| compound | symmetry | functional | density of electronic states g(E) within roughly 0.4 eV on either side of the Fermi level [states/eV per atom] | Voigt–Reuss–Hill shear modulus [GPa] | Hill-averaged Young's modulus [GPa] | νH | polycrystalline longitudinal elastic wave velocity vl [km/s] | vt (polycrystal) [km/s] |
|---|---|---|---|---|---|---|---|---|
| orthorhombic platinum nickel boride PtNi2B | Cmcm, #63 | PBEsol | 0.709 | 67.77 | 186.7 | 0.378 | 5.153 | 2.284 |